First-principles data

PBEsol on rescaled r2SCAN geometries predicts that a pair of substitutional aluminum atoms on the Ir sublattice of cubic iridium (space group #225) (4.72 Å pair in a 108-site cell, parent sites 4.72 Å apart, 2 host atoms common to both first shells) (remark: the same calculation in r2SCAN missed its lab check on indium's pairs in Cu and Ag) has a pair binding energy (positive when binding is favorable) of -0.047 eV.
HSE06+rVV10 on r2SCAN+rVV10 geometries gives h-BN monolayer, free-standing, with a 21.8° tilt grain boundary of 5- and 7-membered rings with like-atom B-B bonds, and one Li atom (remark: the same calculation in r2SCAN+rVV10 missed its lab check) a binding energy at the most stable site, relative to the free atom (positive = bound) of 0.80 eV, an E_TS (through-sheet penetration, free atom = 0) of 1.79 eV, an energy relative to an adatom on the pristine sheet at its deepest site of -0.66 eV and a ΔE_TS for passing through the sheet (ref. adatom on pristine sheet) of 1.93 eV.
RPBE on r2SCAN+rVV10 geometries gives Mn single atom + V_S(top) + V_S(bottom), nearest pair, in free-standing 1T-HfS2 monolayer (remark: the same calculation in r2SCAN+rVV10 missed its lab check) a binding energy at the most stable site, relative to the free atom (positive = bound) of 2.47 eV, an E_TS (through-sheet penetration, free atom = 0) of -0.70 eV, an energy relative to an adatom on the pristine sheet at its deepest site of -0.44 eV and a ΔE_TS for passing through the sheet (ref. adatom on pristine sheet) of 1.33 eV.
r2SCAN+rVV10 gives single Mg atom on Se-deficient freestanding monolayer 1H-MoSe2, one Se atom removed from the top surface (remark: this method missed its lab check) a binding energy at the most stable site, relative to the free atom (positive = bound) of 2.04 eV, an E_TS (through-sheet penetration, free atom = 0) of 2.14 eV, a lowest-energy-site energy with respect to bulk magnesium of -0.22 eV, an E_TS for penetration vs. bulk Mg of 3.95 eV, an energy relative to an adatom on the pristine sheet at its deepest site of -1.61 eV and a ΔE_TS for passing through the sheet (ref. adatom on pristine sheet) of 2.56 eV.
HSE06+rVV10 on r2SCAN+rVV10 geometries predicts that a lone rhenium (Re) atom on free-standing monolayer h-BN with a six-atom vacancy cluster forming one ring (remark: the same calculation in r2SCAN+rVV10 missed its lab check; a second code binds it more weakly) has a binding energy at the most stable site, relative to the free atom (positive = bound) of 6.17 eV.
rev-vdW-DF2 on r2SCAN+rVV10 geometries predicts that a single V adatom on suspended graphene containing a triple vacancy (remark: the same calculation in r2SCAN+rVV10 missed its lab check) has a binding energy at the most stable site, relative to the free atom (positive = bound) of 7.71 eV and an energy relative to an adatom on the pristine sheet at its deepest site of -6.44 eV.
r2SCAN+rVV10 gives isolated Ni atom on a suspended pristine 1T-PtSe2 monolayer (remark: this method missed its lab check) a binding energy at the most stable site, relative to the free atom (positive = bound) of 2.69 eV and a lowest-energy-site energy with respect to bulk nickel of 2.15 eV.
rev-vdW-DF2 on r2SCAN+rVV10 geometries gives one Zn atom on free-standing monolayer h-BN with a single B vacancy (remark: the same calculation in r2SCAN+rVV10 missed its lab check) a binding energy at the most stable site, relative to the free atom (positive = bound) of 4.54 eV, an E_TS (through-sheet penetration, free atom = 0) of -3.81 eV, an energy relative to an adatom on the pristine sheet at its deepest site of -4.42 eV and a ΔE_TS for passing through the sheet (ref. adatom on pristine sheet) of -3.69 eV.
rev-vdW-DF2 on r2SCAN+rVV10 geometries predicts that one K atom on free-standing pristine monolayer GaSe (remark: the same calculation in r2SCAN+rVV10 missed its lab check) has a binding energy at the most stable site, relative to the free atom (positive = bound) of 1.26 eV and an E_TS (through-sheet penetration, free atom = 0) of 1.59 eV.
RPBE on r2SCAN+rVV10 geometries predicts that one Fe atom on a free-standing 1H-MoS2 sheet missing one complete MoS_6 trigonal prism (remark: the same calculation in r2SCAN+rVV10 missed its lab check; the empty opening is metastable) has a binding energy at the most stable site, relative to the free atom (positive = bound) of 5.24 eV and an energy relative to an adatom on the pristine sheet at its deepest site of -3.67 eV.
HSE06+rVV10 on r2SCAN+rVV10 geometries gives single Ca atom on freestanding monolayer 1H-MoS2 with an O_S substitutional defect in the upper face (remark: the same calculation in r2SCAN+rVV10 missed its lab check; may not be converged) a binding energy at the most stable site, relative to the free atom (positive = bound) of 2.47 eV, an E_TS (through-sheet penetration, free atom = 0) of 3.64 eV, an energy relative to an adatom on the pristine sheet at its deepest site of -0.92 eV and a ΔE_TS for passing through the sheet (ref. adatom on pristine sheet) of 5.18 eV.
r2SCAN+rVV10 on rev-vdW-DF2 geometries gives one K atom on free-standing monolayer 1H-TaS2 with O in place of one S of the upper face (remark: this method missed its lab check; noisy, as this method makes the sheet falsely magnetic) a binding energy at the most stable site, relative to the free atom (positive = bound) of 3.84 eV, an E_TS (through-sheet penetration, free atom = 0) of 4.42 eV, an energy relative to an adatom on the pristine sheet at its deepest site of -0.33 eV and a ΔE_TS for passing through the sheet (ref. adatom on pristine sheet) of 7.93 eV.
r2SCAN+rVV10 predicts that single In atom on Te-deficient freestanding monolayer 1H-MoTe2, one Te atom removed from the top surface (remark: this method missed its lab check) has a binding energy at the most stable site, relative to the free atom (positive = bound) of 2.88 eV, an E_TS (through-sheet penetration, free atom = 0) of 0.82 eV, a lowest-energy-site energy with respect to bulk indium of -0.23 eV, an E_TS for penetration vs. bulk In of 3.47 eV, an energy relative to an adatom on the pristine sheet at its deepest site of -1.61 eV and a ΔE_TS for passing through the sheet (ref. adatom on pristine sheet) of 2.09 eV.
RPBE on rescaled r2SCAN geometries gives the Mo_Al + O_i defect complex in tetragonal copper dialuminide (space group #140) (θ phase structure, 96-site supercell, 2.24 Å apart, sharing no host neighbours, O beside 3 Al) (remark: not checked against measurements; the interaction reaches far, so further shells and periodic images may matter) a pair binding energy (positive when binding is favorable) of -0.597 eV.
PBEsol on rescaled r2SCAN geometries gives the Mg_Al + O_i defect complex in cubic aluminum (space group #225) (108-site supercell, pair separation 4.39 Å, 1 common host neighbor, O coordinated by 4 Al) (remark: not checked against measurements; takes r2SCAN's k-mesh correction, which is too large for this functional; may not be converged with the k-mesh) a pair binding energy (positive when binding is favorable) of 0.042 eV.
rev-vdW-DF2 on r2SCAN+rVV10 geometries predicts that single Y atom on a freestanding h-BN sheet, one layer thick, with one B atom removed (remark: the same calculation in r2SCAN+rVV10 missed its lab check) has a binding energy at the most stable site, relative to the free atom (positive = bound) of 11.53 eV, an E_TS (through-sheet penetration, free atom = 0) of -8.17 eV, an energy relative to an adatom on the pristine sheet at its deepest site of -10.96 eV and a ΔE_TS for passing through the sheet (ref. adatom on pristine sheet) of -7.59 eV.
PBEsol on rescaled r2SCAN geometries gives the Ru_Cu + H_i defect complex in cubic copper (space group #225) (108-site supercell, pair separation 4.01 Å, 1 common host neighbor, H coordinated by 6 Cu) (remark: not checked against measurements) a pair binding energy (positive when binding is favorable) of 0.037 eV.
rev-vdW-DF2 on r2SCAN+rVV10 geometries gives lone titanium atom on a free-standing one-layer 1H-MoSe2 membrane with a small pore of two neighbouring missing Se columns (remark: the same calculation in r2SCAN+rVV10 missed its lab check) a binding energy at the most stable site, relative to the free atom (positive = bound) of 5.79 eV, an E_TS (through-sheet penetration, free atom = 0) of -4.98 eV, an energy relative to an adatom on the pristine sheet at its deepest site of -3.62 eV and a ΔE_TS for passing through the sheet (ref. adatom on pristine sheet) of -2.81 eV.
r2SCAN+rVV10 gives a single Cs atom on unsupported monolayer hexagonal BN with a six-atom ring hole passivated by 6 H, one per rim atom (remark: this method missed its lab check) a binding energy at the most stable site, relative to the free atom (positive = bound) of 0.28 eV, an E_TS (through-sheet penetration, free atom = 0) of 2.34 eV, a lowest-energy-site energy with respect to bulk cesium of 0.49 eV, an E_TS for penetration vs. bulk Cs of 3.12 eV, an energy relative to an adatom on the pristine sheet at its deepest site of 0.00 eV and a ΔE_TS for passing through the sheet (ref. adatom on pristine sheet) of 2.62 eV.
r2SCAN+rVV10 predicts that an isolated Sn atom on unsupported graphene with a tetravacancy centred on one C site, its three neighbours also missing (remark: this method missed its lab check) has a binding energy at the most stable site, relative to the free atom (positive = bound) of 2.37 eV, a lowest-energy-site energy with respect to bulk tin of 1.02 eV and an energy relative to an adatom on the pristine sheet at its deepest site of -1.91 eV.
HSE06+rVV10 on r2SCAN+rVV10 geometries gives one Cs atom on free-standing monolayer 1H-MoS2 with a vacancy of one Mo and three of its S neighbours (cut from the upper face) (remark: the same calculation in r2SCAN+rVV10 missed its lab check) a binding energy at the most stable site, relative to the free atom (positive = bound) of 3.32 eV, an E_TS (through-sheet penetration, free atom = 0) of 1.58 eV, an energy relative to an adatom on the pristine sheet at its deepest site of -1.14 eV and a ΔE_TS for passing through the sheet (ref. adatom on pristine sheet) of 3.76 eV.
r2SCAN+rVV10 predicts that one Au adatom on unsupported graphene with one missing C atom, under 4% biaxial tension (remark: this method missed its lab check) has a binding energy at the most stable site, relative to the free atom (positive = bound) of 3.63 eV, an E_TS (through-sheet penetration, free atom = 0) of -2.40 eV, a lowest-energy-site energy with respect to bulk gold of 0.19 eV, an E_TS for penetration vs. bulk Au of 1.41 eV, an energy relative to an adatom on the pristine sheet at its deepest site of -3.03 eV and a ΔE_TS for passing through the sheet (ref. adatom on pristine sheet) of -1.81 eV.
rev-vdW-DF2 on r2SCAN+rVV10 geometries gives one Mo atom on free-standing monolayer 1H-MoS2 with one S vacancy in the upper face, at 6% biaxial tension (remark: the same calculation in r2SCAN+rVV10 missed its lab check) a binding energy at the most stable site, relative to the free atom (positive = bound) of 5.77 eV, an E_TS (through-sheet penetration, free atom = 0) of -4.63 eV, an energy relative to an adatom on the pristine sheet at its deepest site of -3.53 eV and a ΔE_TS for passing through the sheet (ref. adatom on pristine sheet) of -2.38 eV.
RPBE on r2SCAN+rVV10 geometries predicts that one Hf atom on free-standing monolayer 1H-MoS2 with three empty S columns about one ring (remark: the same calculation in r2SCAN+rVV10 missed its lab check) has a binding energy at the most stable site, relative to the free atom (positive = bound) of 6.75 eV, an E_TS (through-sheet penetration, free atom = 0) of -3.79 eV, an energy relative to an adatom on the pristine sheet at its deepest site of -4.81 eV and a ΔE_TS for passing through the sheet (ref. adatom on pristine sheet) of -1.86 eV.
HSE06+rVV10 on r2SCAN+rVV10 geometries gives one Cu atom on defective free-standing monolayer 1H-MoS2 (a single V_S in the upper face) under 6% biaxial tension (remark: the same calculation in r2SCAN+rVV10 missed its lab check) a binding energy at the most stable site, relative to the free atom (positive = bound) of 3.07 eV, an E_TS (through-sheet penetration, free atom = 0) of -2.56 eV, an energy relative to an adatom on the pristine sheet at its deepest site of -0.70 eV and a ΔE_TS for passing through the sheet (ref. adatom on pristine sheet) of -0.19 eV.
HSE06+rVV10 on r2SCAN+rVV10 geometries predicts that one Ti atom on free-standing monolayer h-BN with a divacancy (remark: the same calculation in r2SCAN+rVV10 missed its lab check) has a binding energy at the most stable site, relative to the free atom (positive = bound) of 8.71 eV, an E_TS (through-sheet penetration, free atom = 0) of -8.07 eV, an energy relative to an adatom on the pristine sheet at its deepest site of -8.01 eV and a ΔE_TS for passing through the sheet (ref. adatom on pristine sheet) of -7.38 eV.
RPBE on r2SCAN+rVV10 geometries gives single Al adatom on a defect-free, free-standing h-BN monolayer (remark: the same calculation in r2SCAN+rVV10 missed its lab check) a binding energy at the most stable site, relative to the free atom (positive = bound) of -0.04 eV and an E_TS (through-sheet penetration, free atom = 0) of 5.32 eV.
rev-vdW-DF2 on r2SCAN+rVV10 geometries predicts that one Li atom on free-standing monolayer 1H-MoS2 with three empty S columns about one ring (remark: the same calculation in r2SCAN+rVV10 missed its lab check) has a binding energy at the most stable site, relative to the free atom (positive = bound) of 3.20 eV, an E_TS (through-sheet penetration, free atom = 0) of -0.59 eV, an energy relative to an adatom on the pristine sheet at its deepest site of -1.47 eV and a ΔE_TS for passing through the sheet (ref. adatom on pristine sheet) of 1.13 eV.
rev-vdW-DF2 on r2SCAN+rVV10 geometries predicts that isolated Hf atom on a suspended pristine 1T-PtSe2 monolayer (remark: the same calculation in r2SCAN+rVV10 missed its lab check) has a binding energy at the most stable site, relative to the free atom (positive = bound) of 7.52 eV.
RPBE on r2SCAN+rVV10 geometries predicts that single cobalt adatom on suspended monolayer WSe2 (1H polytype) without defects (remark: the same calculation in r2SCAN+rVV10 missed its lab check) has a binding energy at the most stable site, relative to the free atom (positive = bound) of 1.30 eV and an E_TS (through-sheet penetration, free atom = 0) of -0.36 eV.
r2SCAN+rVV10 predicts that single scandium adatom on suspended monolayer MoSe2 (1H polytype) without defects (remark: this method missed its lab check; a lower state that displaces an atom of the sheet isn't counted) has a binding energy at the most stable site, relative to the free atom (positive = bound) of 2.00 eV and a lowest-energy-site energy with respect to bulk scandium of 2.19 eV.
rev-vdW-DF2 on r2SCAN+rVV10 geometries predicts that Ni single atom + V_S(top) + V_S(bottom), nearest pair, in free-standing 1T-TiS2 monolayer (remark: the same calculation in r2SCAN+rVV10 missed its lab check; includes a lasting relaxation of the sheet; the empty opening is metastable) has a binding energy at the most stable site, relative to the free atom (positive = bound) of 4.96 eV, an E_TS (through-sheet penetration, free atom = 0) of -3.37 eV, an energy relative to an adatom on the pristine sheet at its deepest site of -0.18 eV and a ΔE_TS for passing through the sheet (ref. adatom on pristine sheet) of 1.41 eV.